| compound | case | functional | length of the Ge–O(H) bond [Å] |
|---|---|---|---|
| aqueous [Ge(OH)6]²⁻ | octahedral, singlet | B3LYP-D4/C-PCM with no outer waters | 1.924 |